DFT results

Formula	Symmetry	System	Method	Remark	Result
Al4CuAg2	Imm2	-	EAM (force field)	-	shear modulus (Hill average) 34.18 GPa; Young's modulus (Hill average) 92.95 GPa; Poisson's ratio (Hill average) 0.360; longitudinal speed of sound in a polycrystal 5.231 km/s; transverse speed of sound in a polycrystal 2.448 km/s; elastic Debye temperature 324.9 K
CrTa2B6	P6/mmm	C substituting for B (CB) (site 1 of 2), 1 out of 24	DFT (r2SCAN)	-	substitution energy 3.0 eV
AgTi2	I4/mmm	Zn substituting for Ti (ZnTi), 1 out of 18	BEEF-vdW	doubtful: it includes the strain energy of another functional's geometry	substitution energy 0.1 eV
Zn2Rh2Mg	-	(100)-oriented film, thickness ≈ 14 Å, indices referred to the ordered cell	vdW-DF3-opt1	-	density of states within about 0.2 eV of the Fermi level 0.457 states/eV per atom